Sc$_3$SiC (Pm$\bar{3}$m) was studied in SevenNet-l3i5 (machine-learned potential), where its bulk modulus equals 113 GPa.
ZrSnSe4 (P21/m) was studied in rVV10, where its bulk modulus equals 33 GPa.
Within HSE06, a neutral H interstitial in Ca2Ir2GaSi (P4mm) (24-atom cell, from the pure elements) (remark: doubtful: it includes the strain energy of another functional's geometry) is found to have a formation energy of -0.4 eV.
the (10$\bar{1}$1) AlSnO$_3$ surface (P$\bar{3}$1m) (thickness t = 10.8 Å) was studied in r2SCAN+D3(BJ)-ATM, where its ionization energy equals 6.9 eV.